At the SevenNet-0 (machine-learned potential) level, MoNi in P4/mmm (remark: doubtful: it relaxed to a cell whose proportions differ from the given one's by over 8%) shows an energy of formation of -0.1 eV/atom.

According to r2SCAN, a neutral interstitial oxygen atom (Oᵢ) in TiTaNbC₃ in Pm (relative to the pure elements, supercell of 24 atoms) (remark: doubtful: it includes the strain energy of another functional's geometry) has a defect formation energy of 2.5 eV.

According to HSE06@PBE, a two-dimensional crystal of boron nitride (BN) in Fmm2 (number of layers: 4) has an electron affinity of 1.5 eV. Measurements on BN (cubic, F-43m) find an electron affinity of -0.3 eV.

At the PBE level, the SnSiO₄ (010) surface in Cmmm (film thickness 6.4 Å) (remark: doubtful: it includes the strain energy of another functional's geometry) shows a surface energy of 0.9 J/m2.

According to rev-vdW-DF2, a two-dimensional crystal of PdPtSTe in R3m (1L) (remark: doubtful) has a work function of 5.8 eV.

According to PBEsol, L10 IrMn has a density of states within about 0.4 eV of the Fermi level of 1.057 states/eV per atom and a largest spin moment on one atom of 2.327 μB.

At the PW91 level, Li4NiPdAs4 in C2/m (remark: doubtful: it includes the strain energy of another functional's geometry) shows an energy of formation of -0.5 eV/atom.

At the HSE06 level, MgCdS₂ in P3m1 shows a computed smallest direct gap of 2.963 eV.

At the r2SCAN level, MgNi2Ga in Fm-3m shows a lattice constant a of 5.848 Å.

At the HSE06 level, a neutral nitrogen monovacancy (VN) (next to 1 Ge and 2 Si) in GeSi₅N₈ in I-4 (supercell size: 28 atoms) shows a computed widest gap near the Fermi level of 1.616 eV, a computed gap between filled and empty levels of 1.218 eV, a net spin moment of the cell of 1 μB and a largest spin moment on one atom of 0.176 μB.

At the PBE+D3(BJ) level, a neutral sulfur monovacancy (VS) (site 4 of 4) in NbW₂MoS₈ in Pmm2 (relative to the pure elements, supercell of 24 atoms) shows a defect formation energy of 3.7 eV.

According to PBEsol, the La₂Sb (100) surface in I4/mmm (film thickness 7.0 Å) has a work function of 2.2 eV.

At the PBE level, the Al₆P₃Sb₂As (100) surface in C2 (film thickness 18.4 Å) shows an electron affinity of 4.4 eV.

At the PBE level, Ga substituting for Si in GeSi2O6 in C2 (12.5% Ga) shows a net spin moment of the cell of 1 μB and a largest spin moment on one atom of 0.147 μB.

At the LDA level, a (11-20)-oriented surface of magnesium tin nitride (MgSnN₂) in R3m (film thickness 8.4 Å) shows an ionization energy of 5.2 eV.

At the r2SCAN level, the AgCuIn₆ (110) surface in C2/m (film thickness 11.7 Å) shows a work function of 4.1 eV.

At the r2SCAN level, the InAl₂Sb₃ (100) surface in I-4m2 (film thickness 8.9 Å) shows a mean distance to the nearest neighbour of 2.695 Å, a distance between the film's outermost nuclei of 7.337 Å and a shortest distance between two atoms of 2.644 Å.

According to PBEsol, ScAlN₂ in C2/m has an energy of formation of -1.6 eV/atom.

At the PBE+D3(BJ) level, Fe substituting for Ga (site 1 of 3) in InGa3Te4 in P3m1 (1 in 12) shows a lattice constant a of 4.144 Å, a lattice constant c of 16.45 Å, a mean distance from the doped site to its 4 nearest neighbours of 2.559 Å and a change in volume per atom of -1.241 %.

At the r2SCAN level, Ti substituting for Hf in HfOs2 in P63/mmc (1 in 12) shows a density of states within about 0.4 eV of the Fermi level of 0.838 states/eV per atom.

At the LDA (VWN) level, LiBiCl₄ in C2/m shows a computed band gap of 2.7 eV.

At the r2SCAN level, a (110)-oriented surface of silicon(IV) oxide (SiO₂) in C222₁ (film thickness 13.1 Å) shows an electron affinity of 4.5 eV. Measurements on SiO2 (amorphous) find an electron affinity of 0.9 eV (298 K).

According to LDA, a neutral niobium-on-zirconium antisite (NbZr) in ZrNbO₄ in P-4m2 (supercell size: 24 atoms) has a mean outward shift of the defect site's first shell of neighbours of -0.033 Å and a largest shift of a host atom of 0.123 Å.

At the PBEsol level, Ta2HfNbCo6Ga2 in P3m1 (remark: doubtful: it includes the strain energy of another functional's geometry) shows an energy of mixing from TaNbCo3Ga and TaHfCo3Ga in the P-6m2 structure of 2.294 meV/atom.

At the PBE level, YScB4 in Immm shows a density of states within about 0.4 eV of the Fermi level of 0.312 states/eV per atom.

According to PET-OMat-S (machine-learned potential), a neutral In-on-Sr antisite in SrIn2P2 in P63/mmc (30-atom cell, from the pure elements) has a defect formation energy of 2.8 eV.

According to r2SCAN+rVV10, the (11-20) surface of InGaZnO4 in R3m (6.7 Å film) has an ionization energy of 6.5 eV.

At the PBEsol level, the ilmenite magnesium titanium trioxide (0001) surface (film thickness 4.6 Å) shows a surface energy of 1.2 J/m2.

At the PBEsol level, TiRuO4 in Cmmm shows an energy of formation of -2.1 eV/atom.

At the PBE level, BaCu2Bi2O8 in R-3 (remark: doubtful: it includes the strain energy of another functional's geometry) shows an energy of formation of -0.9 eV/atom.

According to PET-OMat-S (machine-learned potential), Ga substituting for In (site 2 of 2) in CuIn2Al3O8 in P1 (1 in 4) has a substitution energy of -0.6 eV.

According to PET-MAD-S 1.6 (machine-learned potential), Zr₄NbC₃N₂ in Imm2 has a shear modulus (Hill average) of 157.9 GPa, a Young's modulus (Hill average) of 387.2 GPa, a highest zone-centre vibration of the computed cell of 584.8 cm⁻¹, a Poisson's ratio (Hill average) of 0.226, a longitudinal speed of sound in a polycrystal of 7.979 km/s and a transverse speed of sound in a polycrystal of 4.745 km/s.